According to rev-vdW-DF2, the band of the O-H stretch of weakly hydrogen-bonded OH bonded to Si (2 modes per cell) at the reacting site after the step O-HfCl3* + O → O-HfOCl2* + Cl (earlier: HfCl4 binds at O-H and loses Cl as HCl) on OH-terminated α-cristobalite SiO2(101) with 4.9 single Si-OH groups per nm² (in-plane cell area of 1.6 nm²) (remark: not checked against measurements; the product may have lower forms) has an IR intensity per cell with the field normal to the surface of 22 km/mol.